Computed values

When Sr2Pb4TeSe5 [C2/m, No. 12] is calculated with MACE-MPA-0 (machine-learned potential), the B_0 is 41 GPa.
We ran r²SCAN+rVV10 on chromium pentafluoride [Pbcm, No. 57] and found that its maximum atom-resolved spin moment is 0.880 μB.
We ran r²SCAN+rVV10 on neutral lead on the titanium site in Pb3Ti2SnO9 [Pmm2, No. 25] (30-atom cell, from the pure elements) (remark: doubtful: it includes the strain energy of another functional's geometry) and found that its energy of formation is 7.89 eV.
When Li2NbF6 [P-31m] is calculated with DFT (r2SCAN), the ΔE_f is -3.20 eV per atom.
We ran hybrid DFT (HSE06) on Ru9Ir5 [P3m1, No. 156] and found that its ΔE_f is 0.00 eV per atom.
We ran EAM (force field) on TiTa4W5 [P4/mmm] and found that its minimum optical phonon frequency ω_min at the Γ point (imaginary modes negative) is 52.07 cm-1.
When a (010)-oriented HgZnTe2 surface [Pna2_1, No. 33] (8.9 Å film) is calculated with DFT (PBEsol), the computed band gap is 1.39 eV.
We ran DFT (r2SCAN) on a (100)-oriented CuAsO4 surface [I4_1md, No. 109] (9.5 Å film) and found that its surface energy per unit area is 0.49 J/m².
When a (100) film of Hf2Co2In (about 7 Å thick (on the ordered crystal's own axes), with Ir for the outermost Co) is calculated with DFT-LDA, the computed band gap is 0.00 eV.
We ran r²SCAN+D3(BJ) on a neutral tin vacancy defect (site 1 of 3) in HfSn3S8 [Pm, No. 6] (24-atom cell, from the pure elements) and found that its energy of formation is 4.69 eV.
We ran PET-MAD-S 1.6 (machine-learned potential) on B5P2AsSb2 [P1, No. 1] and found that its shear modulus (VRH average) is 116.5 GPa, its aggregate Young's modulus Y (VRH) is 271.9 GPa, its ν_VRH is 0.167, its Vickers hardness (empirical model) is 17.59 GPa, its longitudinal acoustic velocity (polycrystalline average) is 7.608 km s⁻¹ and its polycrystalline transverse sound velocity is 4.811 km s⁻¹.
When ScIn2AlN4 [Pm, No. 6] is calculated with PET-MAD-S 1.6 (machine-learned potential), the ΔE_f is -0.89 eV per atom.